With DFT (r2SCAN), we obtain for W2Y2Ge2C (C2/m) a unscreened plasma energy of free electrons of 3.02 eV, a least unscreened plasma energy over polarisations of 2.81 eV, a lowest plasmon of 18.04 eV, a sunlight absorbed by an opaque piece of 51 %, a daylight through a 10 nm film of 27 % and a width of hyperbolic range of 0.00 eV.
With hybrid DFT (HSE06), we obtain for Nb3SrS6 (P6_3/mcm) a calculated band gap of 0.00 eV.
Calculations on Ga4Ir2ZrSc (Amm2) with DFT (r2SCAN) yield a width of hyperbolic range of 0.00 eV and a mean interband ε2 from 800 to 2500 nm of 30.
Calculations on RbEuS2O8 (C2/c) with DFT (r2SCAN) yield a bulk over shear modulus of 1.85, a longitudinal sound speed of 3.71 km/s, a transverse sound speed of 2.08 km/s, a mean sound speed of 2.31 km/s, a Debye temperature of 285 K and a minimum lattice thermal conductivity of 0.75 W/(m K).